DFT results

Rb2Ce2Fe4O9 [Cmmm] / r2SCAN+U / a-axis electron effective mass: 1.3 m₀ / electron effective mass along [001]: 1.6 m₀ / electron effective mass along the b axis: 7.0 m₀